Calculations on CsZn4Bi3 (space group P4/mmm, #123) with PET-OMat-S (machine-learned potential) yield a K$_0$ of 18 GPa.